DFT results

Formula; System; Functional; Remark; Energy relative to the perovskite phase [meV per formula unit]
4H hexagonal LaInO3; stress-free; DFT-LDA; "not checked against measurements; the 4H hexagonal cell is probably only metastable; the 4H hexagonal cell's phonons weren't tested"; 563.3
4H phase of KNbO3; fully relaxed; HSE06 on r2SCAN+rVV10 geometries; "not checked against measurements; the 4H hexagonal cell's phonons weren't tested"; 359.3
4H phase of GdAlO3; fully relaxed; r2SCAN+rVV10; "not checked against measurements; the 4H hexagonal cell's phonons weren't tested"; 574.8
defect pyrochlore phase of CdZrO3; fully relaxed; r2SCAN+rVV10; "not checked against measurements; the defect-pyrochlore cell is probably only metastable; the defect-pyrochlore cell's phonons weren't tested"; 1873.9
defect-pyrochlore CaTiO3; stress-free; HSE06 on r2SCAN+rVV10 geometries; "not checked against measurements; the defect-pyrochlore cell's phonons weren't tested"; 1838.2
4H phase of DyAlO3; fully relaxed; DFT-LDA; "not checked against measurements; the 4H hexagonal cell's phonons weren't tested"; 637.4
ilmenite-type LaScO3; stress-free; r2SCAN+rVV10; "not checked against measurements; the ilmenite-type cell's phonons weren't tested"; 764.9
PbZrO3 with the ilmenite structure; fully relaxed; GGA-PBEsol; "not checked against measurements; the ilmenite-type cell's phonons weren't tested"; 227.5
SrZrO3 with the ilmenite structure; fully relaxed; GGA-PBEsol; "not checked against measurements; the ilmenite-type cell's phonons weren't tested"; 303.0